{"formula": "Zr₃Au₅", "sg": "P4/mmm, no. 123", "xc": "PET-OMat-S (machine-learned potential)", "formation energy per atom [eV/atom]": -0.58}
{"formula": "ZrCo5", "sg": "F-43m", "xc": "WC", "calculated bandgap [eV]": 0.00}
{"formula": "Li8Sn", "sg": "I4/mmm", "xc": "r²SCAN", "density of states within about 0.2 eV of the Fermi energy [states/eV per atom]": 0.325, "elastic constant C11 [GPa]": 40.01, "elastic constant C12 [GPa]": 2.48, "elastic constant C13 [GPa]": 7.11, "elastic constant C33 [GPa]": 52.14, "elastic constant C44 [GPa]": 12.19}
{"formula": "Zr2Al3Ni", "sg": "R-3m", "xc": "SevenNet-l3i5 (machine-learned potential)", "cell volume per atom [Å3/atom]": 16.8}
{"formula": "ZnGa2O4", "sg": "Cmcm", "xc": "SevenNet-0 (machine-learned potential)", "wavenumber of the lowest-lying optical phonon at the Brillouin zone centre (negative if imaginary) [1/cm]": -36.57}
{"formula": "LiIr₂AgO₆", "sg": "R3, no. 146", "xc": "GGA-PBEsol", "formation energy per atom [eV/atom]": -0.80}
{"formula": "Ag₂CdGeSeTe₃", "sg": "Aem2, no. 39", "case": "ordering with Cm symmetry, 42% of pairs unlike", "xc": "OFR2", "remark": "doubtful: it includes the strain energy of another functional's geometry", "E − E(Cm order, 50% unlike pairs) [meV atom⁻¹]": 0.939}
{"formula": "As₄Te₃", "sg": "R3̄m, no. 166", "case": "-1.6% isotropic strain within the (0001) plane", "xc": "r²SCAN", "remark": "doubtful", "density of states within about 0.2 eV of the Fermi energy [states/eV per atom]": 0.118}
{"formula": "Ba₂Ti₂SnO₈", "sg": "C2/m, no. 12", "xc": "HSE", "density [g/cc]": 5.247, "mean NN distance [angstrom]": 2.048, "lattice constant a [angstrom]": 12.48, "b-axis lattice constant [angstrom]": 6.207, "lattice parameter c [angstrom]": 5.378, "interaxial angle β in the conventional cell [deg]": 110.3}
{"formula": "V2CrSi6", "sg": "C222", "case": "+2% biaxial strain in the (100) plane", "xc": "r²SCAN", "remark": "doubtful", "strain-induced change in total energy [meV atom⁻¹]": 14.23}
{"formula": "SrCaIrPtSn₄", "sg": "Amm2, no. 38", "case": "+1% isotropic strain within the (001) plane", "xc": "HSE", "calculated bandgap [eV]": 0.00}
{"formula": "Pb₃SnSeTe₂S", "sg": "Pmm2, no. 25", "xc": "HSE", "longest Se bond length in the first coordination shell [angstrom]": 3.180}